First-principles data

LAK run on Ag2InMg (space group Fm-3m), crystal structure from r2SCAN (remark: the lattice has imaginary phonons at 295 K in one or more functionals) finished: average Fermi velocity = 14.8 ×10⁵ m/s
r2SCAN+rVV10 run on clean W(110) surface, reaction [C5H7O2]* + Zr(NMe2)4 → NMe2* + [C5H7O2]Zr(NMe2)3* (Zr(NMe2)4 = tetrakis(dimethylamido)zirconium) at a full inhibitor layer of acetylacetone (enol) (bound by Hacac → C5H7O2* + ½ H2; 2.7 per nm²), 1.48 nm² supercell finished: Bader charge of the reacting W atom at the transition state = 0.34 e, Bader charge of the reacting O atom at the transition state = -1.28 e, Bader charge of the reacting Zr atom at the transition state = 2.39 e, Bader charge of the reacting N atom at the transition state = -1.16 e
LAK on r2SCAN geometries run on amorphous In-Ga oxide (In:Ga = 1:5), O atom (bonded to 1 In and 2 Ga; 2.66 Å from the defect) at an O vacancy (charge 0; the missing O was bonded to 4 Ga; nearest metals Ga at 1.3 Å, Ga at 1.6 Å, Ga at 2.3 Å, Ga at 2.3 Å and Ga at 3.4 Å) (remark: such values missed their lab check; a learned potential made the glass) finished: ¹⁷O C_Q = -4.69 MHz
DFT-LDA run on t-phase ZrO2 (space group P42/nmc) with 6.25 cation% Ba and 6.25 cation% Mo, zero stress, one Zr28Ba2Mo2O64 special quasirandom structure (SQS) (remark: the same calculation in r2SCAN+rVV10 missed its lab check) finished: mean strain-clamped static permittivity, electronic plus ionic = 42.9, lowest principal low-frequency permittivity at constant strain, electronic plus ionic = 26.2, intermediate principal value of the clamped static dielectric tensor = 43.5, highest principal component of the static clamped-strain permittivity = 59.0
transition-state theory with Eckart tunneling on ωB97M-V//ωB97X-D3(BJ) run on the gas-phase ligand exchange B(CH3)3 + AlCl3 → BCl(CH3)2 + Al(CH3)Cl2 (remark: not checked against measurements) finished: log10 of the bimolecular rate constant in cm³/(molecule·s) at 100 °C (high-pressure limit) = -18.4, log10 of the bimolecular rate constant in cm³/(molecule·s) at 200 °C (high-pressure limit) = -17.6, log10 of the bimolecular rate constant in cm³/(molecule·s) at 300 °C (high-pressure limit) = -17.0, log10 of the bimolecular rate constant in cm³/(molecule·s) at 400 °C (high-pressure limit) = -16.5
dielectric-dependent range-separated hybrid r2SCAN run on Ta on Mo's site beside a vacancy of Te in free-standing monolayer 2H-MoTe2 (remark: the defect holds the carrier little better than the perfect sheet does; such values missed their lab check) finished: (−/2−) charge transition level above the VBM = 2.03 eV, (−/2−) charge transition level below the CBM = -0.13 eV, position of the -1/-2 defect transition level relative to E_vac = -3.36 eV
r²SCAN run on (50-51)/(50-51) symmetric tilt interface with common [1-210] axis between two grains of hcp Ru (remark: not checked against measurements) finished: Griffith work of fracture to the crystal's plain, relaxed surfaces = 5.06 J/m², work of cohesion of the perfect crystal across the grain-boundary planes = 6.75 J/m²
r2SCAN+rVV10 run on Zr(NEtMe)4 adsorbed on Si0.5Ge0.5(100)-(2×1), with one Cl on each dimer atom, coverage 0.41 per nm², intact (remark: the gap nearly closes, so it's sensitive to the cell and method; one random arrangement of the alloy) finished: sum of the net atomic Bader charges over the adsorbate = 0.08 e, change in vacuum level on adsorption = -0.13 eV
r2SCAN on HSE06 geometries run on rock-salt magnesium oxide, substitutional phosphorus impurity at the oxygen site, +2 charge state, S = 1/2, symmetry close to C2 (remark: this charge is never the stable one) finished: total spin population on the Mg atoms = 0.13 electrons, total spin population on the O atoms = 0.31 electrons, total spin population on the P atoms = 0.56 electrons
ωB97X-D3(BJ) run on the gas-phase oxidative addition IrCp + Si2H6 → Ir(SiH3)2Cp finished: Hirshfeld charge on Ir in the product = 0.07 e
RPA@PBEsol//r2SCAN+rVV10 run on SiH4 adsorbed on β-Si3N4(0001) with 6.0 OH and 6.0 NH per nm², coverage 0.67 per nm², intact (remark: not checked against measurements; the surface is metastable, as it has a lower form) finished: adsorption energy E_ads (negative = exothermic) = -0.17 eV
PBEsol on rescaled r2SCAN geometries (VASP) run on aluminum phosphide (AlP) (space group F-43m), substitutional Tl on the Al site at the (111) intrinsic stacking fault, net charge 0, measured from its energy on the bulk site (remark: not checked against measurements) finished: site energy at 0.4 Å from the fault center toward the cation face (hexagonal stacking) = -0.002 eV, relative energy of the site in a hexagonally stacked layer 2.8 Å from the fault centre towards the anion-terminated face = -0.018 eV
B2GP-PLYP-D3(BJ)//ωB97X-D3(BJ) run on dissociative ionization of gas-phase SrI2 by electron impact to give SrI⁺ + I + 2e⁻ (remark: not checked against measurements) finished: 0 K thermochemical threshold energy = 9.18 eV
r²SCAN run on c-Ge (Fd-3m) containing 1.4×10²¹ As atoms per cm³ on lattice sites (3.12 at.%), periodically repeated neutral dopants, lattice constants fixed at the undoped r2SCAN values, no SOC, L-point conduction band edge (remark: not checked against measurements) finished: energy of the Γ valley above the CBM (undoped) = -0.062 eV, Δ(EΓ − Ec) of the Γ conduction valley on doping = -0.112 eV, energy of the Δ valley (0.81 of the way from Γ to X) above the conduction band minimum in the undoped host = 0.346 eV, doping-induced shift of the conduction band valley at 0.81 of the way from Γ to X relative to the band edge = 0.018 eV
PBE0-D3(BJ)//ωB97X-D3(BJ) run on gaseous GeFI2, name: fluorodiiodogermyl radical (remark: not checked against measurements) finished: IE_v = 8.85 eV, adiabatic ionization potential = 8.11 eV, adiabatic electron affinity = 3.68 eV
r2SCAN+rVV10//rev-vdW-DF2 run on decomposition of adsorbed Ni(cyclo[CCHCHCHCH]) to an adsorbed nickel atom and adsorbed cyclo[CCHCHCHCH] on the NiAl(110) surface terminated by both aluminum and nickel (remark: this method puts whole depositions too far uphill) finished: energy change of the surface reaction, each species adsorbed on its own = 0.72 eV